We ran transition-state theory with Eckart tunneling on ωB97M-V//ωB97X-D3(BJ) on the gas-phase ligand exchange WCl5 + SiH2I2 → WCl4I + SiH2ClI (remark: not checked against measurements; strong spin-orbit coupling is left out) and found that its log10 of the reaction efficiency k/k_coll at 100 °C in the high-pressure limit is -13.7, its log10 of the reaction efficiency k/k_coll at 200 °C in the high-pressure limit is -12.1, its log10 of the reaction efficiency k/k_coll at 300 °C in the high-pressure limit is -11.0 and its log10 of the reaction efficiency k/k_coll at 400 °C in the high-pressure limit is -10.2.
We ran transition-state theory with Eckart tunneling on ωB97M-V//ωB97X-D3(BJ) on the gas-phase reaction RuCp2 + SiH(NH2)3 → RuHCp + Si(NH2)3(cyclo[CHCHCHCHCH]) (second reactant: a molecular model of a hydride on nitride; surface modeled: silicon nitride) (remark: not checked against measurements; in ωB97M-V at 300 °C it's limited by the products' separation, so only an upper bound; another of the model's groups binds in the highest saddle, which may lie too low) and found that its log10 of the reaction efficiency k/k_coll at 100 °C in the high-pressure limit is -44.4, its log10 of the reaction efficiency k/k_coll at 200 °C in the high-pressure limit is -34.5, its log10 of the reaction efficiency k/k_coll at 300 °C in the high-pressure limit is -28.0 and its log10 of the reaction efficiency k/k_coll at 400 °C in the high-pressure limit is -23.5.
When the reaction O-H* + Hf(NMe2)4 → O-Hf(NMe2)3* + HNMe2 (Hf(NMe2)4 = tetrakis(dimethylamido)hafnium) on amorphous Ta2O5 surface bearing 4.7 OH groups per nm² (1.27 nm² supercell, gas pressure 10 Pa) is calculated with transition-state theory on r2SCAN+rVV10 (remark: this method missed its lab check on sticking probabilities; an upper limit; no saddle was found; one patch of a glass that a learned potential made; the slab has a lower form; with estimated vibrations), the decadic logarithm of the reaction probability per incident molecule at 250 °C is 0.0.
We ran transition-state theory on HSE06-D3(BJ)//r2SCAN+rVV10 on the reaction [C4H9S]* + MoCl5 → Cl* + [C4H9S]MoCl4 at a full inhibitor layer of butanethiol (bound by BuSH + OH* → C4H9S* + H2O; 3.0 per nm²), less one molecule per cell, on monoclinic ZrO2(-111), hydroxylated (4.5 bridging OH per nm²) (1.33 nm² supercell, gas pressure 10 Pa) (remark: not checked against measurements; no saddle was found; the products lie above the transition state; with estimated vibrations) and found that its decadic logarithm of the reaction probability per incident molecule at 400 °C is 0.0.
We ran transition-state theory with Eckart tunneling on ωB97M-V//ωB97X-D3(BJ) on the gas-phase reaction HfCpCl3 + SiH(NH2)3 → HfHCpCl2 + SiCl(NH2)3 (second reactant: a molecular model of a hydride on nitride; surface modeled: silicon nitride) (remark: not checked against measurements; another of the model's groups binds in the highest saddle, which may lie too low) and found that its log10 of the reaction efficiency k/k_coll at 100 °C in the high-pressure limit is -10.2, its log10 of the reaction efficiency k/k_coll at 200 °C in the high-pressure limit is -9.2, its log10 of the reaction efficiency k/k_coll at 300 °C in the high-pressure limit is -8.9 and its log10 of the reaction efficiency k/k_coll at 400 °C in the high-pressure limit is -8.7.
We ran transition-state theory with Eckart tunneling on ωB97M-V//ωB97X-D3(BJ) on the gas-phase reaction Hf(CH3O)(MeCp)2(CH3) + C6H5OH → Hf(OC6H5)(CH3O)(MeCp)(CH3) + MeCpH (second reactant: a molecular model of a phenolic hydroxyl; surface modeled: an oxidised carbon mask, or a resist; MeCpH: 1-methylcyclopentadiene) (remark: not checked against measurements; part of the path wasn't followed, so the barrier may be higher) and found that its log10 of the reaction efficiency k/k_coll at 100 °C in the high-pressure limit is -13.7, its log10 of the reaction efficiency k/k_coll at 200 °C in the high-pressure limit is -12.4, its log10 of the reaction efficiency k/k_coll at 300 °C in the high-pressure limit is -11.5 and its log10 of the reaction efficiency k/k_coll at 400 °C in the high-pressure limit is -10.8.
When the gas-phase addition Nb((CH3)3CN)(N(CH3)2)3 + HCl → Nb((CH3)3CNH)(N(CH3)2)3Cl is calculated with transition-state theory with Eckart tunneling on ωB97M-V//ωB97X-D3(BJ) (remark: not checked against measurements; overstated, as the saddle lies below the reactants; may be far slower at low pressure), the log10 of the reaction efficiency k/k_coll at 100 °C in the high-pressure limit is -0.1, the log10 of the reaction efficiency k/k_coll at 200 °C in the high-pressure limit is -0.7, the log10 of the reaction efficiency k/k_coll at 300 °C in the high-pressure limit is -1.2 and the log10 of the reaction efficiency k/k_coll at 400 °C in the high-pressure limit is -1.6.
When the gas-phase ligand exchange MoO2I2 + SiH(CH3)3 → MoH(O)2I + SiI(CH3)3 is calculated with transition-state theory with Eckart tunneling on ωB97M-V//ωB97X-D3(BJ) (remark: not checked against measurements), the log10 of the reaction efficiency k/k_coll at 100 °C in the high-pressure limit is -17.0, the log10 of the reaction efficiency k/k_coll at 200 °C in the high-pressure limit is -14.6, the log10 of the reaction efficiency k/k_coll at 300 °C in the high-pressure limit is -13.1 and the log10 of the reaction efficiency k/k_coll at 400 °C in the high-pressure limit is -12.0.